First-principles data

hybrid DFT (HSE06) gives a missing oxygen atom near the interface of o-Hf0.5Zr0.5O2(100) on a-Al2O3 (0.8 Å into the orthorhombic Hf0.5Zr0.5O2 from interface 1, total charge +1, reaction: H in the O vacancy → the vacancy + H on a nearby anion) (remark: one path at one site in one model; a higher saddle may be missing; the products have a lower arrangement; not checked against measurements) a reverse activation energy of 0.56 eV.
ωB97M-V//r2SCAN+rVV10 predicts that the ligand transfer O* + TiF4 → O-TiF3* + F*, which hands F to a top Al atom (originally bonded to 3 O) on amorphous Al2O3 at zero adsorbate coverage (1.11 nm² surface cell) (remark: not checked against measurements; a higher saddle may lie on the way; includes a rearrangement of the surface; one patch of a glass that a learned potential made) has a reverse activation energy of 0.55 eV.
RPBE gives an O vacancy near the SiO2/strained-Si0.5Ge0.5(001) interface, strain set by Si (5.7 Å into the amorphous SiO2 from interface 1, total charge 0, reaction: Si-Si + H2 → Si-H + H-Si) (remark: one path at one site in one model; not checked against measurements) a reverse activation energy of 2.85 eV.
HSE06-D3(BJ)//r2SCAN+rVV10 with a ωB97M-V cluster correction predicts that the etch step (*O)SiF3 + HF(g) + MeOH(g) → *OH + CH3OH(g) + SiF4(g) (HF breaking the last Si-O back bond, with MeOH as the proton's relay; once the site has reacted with 2 HF) on amorphous SiO2 with 4.1 OH per nm² (at the Si that starts bonded to F at 1.56, F at 1.57, F at 1.57 and O at 1.60 Å, whose 1.60 Å bond breaks, 1.45 nm² cell) (remark: r2SCAN+rVV10 missed its lab check on barriers; a higher saddle may lie on the way; a lower path may exist; one patch of a glass that a learned potential made; one site of one small amorphous model; the saddle covers only a later part of the step; the saddle covers only part of the step; the surface is metastable, as it has a lower form) has a reverse barrier from an intermediate of 0.59 eV.
DFT (r2SCAN) predicts that a Si dangling bond (backed by three Si) near the interface of HfSiO4 on Si(001) (0.6 Å into the Si from interface 1, the upper (001) face of Si against HfSiO4, total charge 0, reaction: Si-H → bare Si + H on a nearby anion) (remark: one path at one site in one model; the end is hardly a minimum; the same calculation in HSE06 missed its lab check) has a reverse activation energy of 0.04 eV and a reaction energy ΔEr (EFS − EIS) of 1.86 eV.
rev-vdW-DF2//r2SCAN+rVV10 predicts that the reaction MoCl5 → MoCl4* + Cl* (dissociative adsorption) on clean Co(0001) (0.84 nm² surface cell) (remark: r2SCAN+rVV10 missed its lab check on barriers; a higher saddle may lie on the way; a lower path may exist; its electronic state is in doubt; the saddle covers only a later part of the step; the saddle covers only part of the step; the saddle may be that of another motion) has a reverse activation energy of 0.28 eV.
rev-vdW-DF2//r2SCAN+rVV10 gives the reaction RuCp2 → C10H9Ru* + H* (dissociative adsorption) on Ir(111), with a quarter layer of O in fcc hollows (2×2) (1.02 nm² cell) (remark: r2SCAN+rVV10 missed its lab check on barriers; a higher saddle may lie on the way; the saddle covers only a later part of the step; the saddle covers only part of the step) a reverse activation energy of 0.05 eV.
hybrid DFT (HSE06) gives an O vacancy near the interface of amorphous HfO2 on amorphous SiO2 (0.6 Å into the amorphous HfO2 from interface 2, total charge +2, reaction: H in the O vacancy + H on a nearby anion → the vacancy + H2) (remark: one path at one site in one model; may include a change elsewhere in the stack; the products have a lower arrangement; not checked against measurements) a reverse activation energy of 1.09 eV.
rev-vdW-DF2//r2SCAN+rVV10 predicts that the reaction CH2* → CH* + H* (decomposition of an adsorbed fragment; the group's H moves to a surface Si atom that is two bonds from its site) bridging the two atoms of one dimer (Si and Si) on otherwise clean 2×1 surface of fully strained Si0.5Ge0.5(001) on Si, in-plane strain −2.0% (2.36 nm² surface cell) (remark: r2SCAN+rVV10 missed its lab check on barriers; one random arrangement of the alloy) has a reverse activation energy of 1.53 eV.
RPBE//r2SCAN+rVV10 gives the reaction O-In(NMe2)2* + H2O → O-In(NMe2)(OH)* + HNMe2 (co-reactant's ligand exchange; following O-H* + In(NMe2)3 → O-In(NMe2)2* + HNMe2; the grafted In is bonded to one O and two OH of the surface) on β-phase Ga2O3(010) surface after hydroxylation, with areal densities of 5.8 nm⁻² for terminal OH and 5.8 nm⁻² for bridging OH (1.37 nm² surface cell) (remark: r2SCAN+rVV10 missed its lab check on barriers; a barrierless path may exist; a higher saddle may lie on the way; the saddle covers only a later part of the step; the saddle covers only part of the step) an energy barrier of the reverse surface reaction, from adsorbed products of 0.05 eV.
RPBE predicts that a Si dangling bond with mixed back-bonding (two O, one Si) near SiO2-covered Si(001), model 2 (0.9 Å into the amorphous SiO2 from interface 1, total charge 0, reaction: Si-H → bare Si + H in a nearby bond) (remark: one path at one site in one model; the climb out of an intermediate well exceeds this barrier; more than one step, with one saddle converged; the same calculation in HSE06 missed its lab check) has a reverse activation energy of 0.37 eV.
HISS gives O-vacancy defect near the interface of an amorphous Al2O3 film on amorphous SiO2 (6.1 Å into the amorphous SiO2 from interface 1, total charge 0, reaction: among the atoms of Si-Si + H2O, a step that breaks O-H and forms Si-H) (remark: one path at one site in one model; a more direct path may be much lower; may include a change elsewhere in the stack; the top is that of the reactants' approach, before the bond breaks; the bond breaks after this top; not checked against measurements) a reverse activation energy of 3.74 eV.
rev-vdW-DF2//r2SCAN+rVV10 predicts that the reaction SiH3CH3(g) → SiH2CH3* + H* (dissociative adsorption; SiH2CH3 goes to the Ge atom and H to the B atom) at the two atoms of one dimer (bare Ge and bare B) on 2×1-reconstructed clean Ge(001) (2.56 nm² surface cell) (remark: r2SCAN+rVV10 missed its lab check on barriers; a barrierless path may exist; a higher saddle may lie on the way; a lower path may exist; the saddle covers only a later part of the step; the saddle covers only part of the step; the saddle may be that of another motion) has a reverse activation energy of 1.06 eV.
rev-vdW-DF2//r2SCAN+rVV10 predicts that the reaction O-H* + O-Y(MeCp)2* → (O)2Y(MeCp)* + MeCpH (later ligand exchange; following O-H* + Y(MeCp)3 → O-Y(MeCp)2* + MeCpH; the grafted Y is bonded to one O and one OH of the surface) on hydroxylated bixbyite Y2O3(111), with 3.1 bridging OH per nm² (1.94 nm² cell) (remark: r2SCAN+rVV10 missed its lab check on barriers) has a reverse energy barrier from the product state before desorption of 0.18 eV.
r2SCAN+rVV10 gives the reaction Ti(NMe2)4 → Ti(NMe2)3* + NMe2* (dissociative adsorption) on Ru(0001), with a quarter layer of O in hcp hollows (2×2) (1.01 nm² cell) (remark: this method missed its lab check on barriers; a higher saddle may lie on the way; crowded by its periodic images; other bonds change too; the saddle covers only a later part of the step; the saddle covers only part of the step) a reverse activation energy of 0.16 eV.
rev-vdW-DF2//r2SCAN+rVV10 predicts that the etch step *Ga + *NH2 + HF(g) → *Ga-F + NH3(g) (HF turning NH2 into NH3; once the site has reacted with 1 HF) on (10-10) face of GaN with one F adsorbed on each topmost Ga site and one H on each topmost N site (0.99 nm² surface cell) (remark: not checked against measurements; a higher saddle may lie on the way; the saddle covers only a later part of the step; the saddle covers only part of the step) has a backward activation energy Ea,b (adsorbed products as reference) of 1.16 eV.
r2SCAN+rVV10 predicts that the reaction BH3(g) → BH2* + H* (dissociative adsorption) at two bonded surface atoms (bare Si and bare Si) on H/Si(110) surface, H-covered everywhere but the reaction site (1.25 nm² surface cell) (remark: this method missed its lab check on barriers; a higher saddle may lie on the way; the saddle covers only a later part of the step; the saddle covers only part of the step) has a reverse activation energy of 0.30 eV.
RPBE predicts that V_O near the a-SiO2/β-Ga2O3(-201) interface (5.1 Å into the amorphous SiO2 from interface 1, total charge 0, reaction: Si-Si + a free H atom → Si• + H-Si, or a bridge of H) (remark: one path at one site in one model; not checked against measurements) has a reverse activation energy of 1.19 eV.
hybrid DFT (HSE06) predicts that three-coordinated Si bonded to one Ge, one O and one Si near the interface of HfO2/SiO2 on Si0.5Ge0.5(001) biaxially strained to Si (0.4 Å into the Si0.5Ge0.5 from interface 4, the lower (001) face of Si0.5Ge0.5 against SiO2, total charge 0, reaction: Si-H + H′2 → Si-H′ + HH′) (remark: one path at one site in one model; the products have a lower arrangement; this method missed its lab check) has a reverse activation energy of 1.70 eV and a reaction energy ΔEr (EFS − EIS) of 0.62 eV.
r2SCAN+rVV10 predicts that the reaction Cu(acac)2 → Cu(acac)* + acac* (dissociative adsorption) on clean Mo(110) (1.12 nm² surface cell) (remark: this method missed its lab check on barriers; a higher saddle may lie on the way; a lower path may exist; crowded by its periodic images; the saddle covers only a later part of the step; the saddle covers only part of the step; the saddle may be that of another motion) has a reverse activation energy of 0.60 eV.
rev-vdW-DF2//r2SCAN+rVV10 gives the reaction Ga (second layer) + Si (top layer) → Ga (top layer) + Si (second layer) (direct exchange between the top two layers; the two bonded atoms swap places directly, with no adatom or vacancy to help) on bare Si(001)-(2×1) surface, biaxial strain +1.5% (2.44 nm² surface cell) (remark: not checked against measurements; a bare dimer is flat rather than buckled in some state; on this stretched face a flat dimer may be lower) a reverse barrier (largest rise from a minimum to a saddle) of 1.66 eV.
RPBE//r2SCAN+rVV10 gives the reaction Pt(MeCp)Me3 → Pt(MeCp)Me2* + Me* (dissociative adsorption) on clean Cu(111) (0.88 nm² surface cell) (remark: r2SCAN+rVV10 missed its lab check on barriers; a higher saddle may lie on the way; crowded by its periodic images; other bonds change too) a reverse activation energy of 1.21 eV.
ωB97M-V//r2SCAN+rVV10 gives the ligand transfer F* + B(CH3)3 → CH3* + BF(CH3)2, which hands CH3 to a top La atom (originally bonded to 9 F) on (0001) LaF3 (1.33 nm² surface cell) (remark: r2SCAN+rVV10 missed its lab check on barriers; a higher saddle may lie on the way; a lower path may exist; the barrier may be largely the molecule's release from another site; the saddle covers only a later part of the step; the saddle covers only part of the step) a transition-state energy relative to the adsorbed products of 0.41 eV.
LC-ωPBE gives an N dangling bond bonded to three Ga in the HfO2/GaN(0001) interfacial region (1.2 Å into the GaN from interface 2, the N face, (000-1), of GaN against HfO2, total charge 0, reaction: N• + H2 → N-H + H) (remark: one path at one site in one model; the released atom ends up bonded, not free; the products have a lower arrangement; not checked against measurements) a reverse activation energy of 2.61 eV and a reaction energy ΔEr (EFS − EIS) of -2.27 eV.